| crystal | symmetry | functional | remark | energy relative to the Fm-3m structure [meV/atom] |
|---|---|---|---|---|
| Rb2O | R-3m | DFT (r2SCAN) | doubtful: it includes the strain energy of another functional's geometry | 40.65 |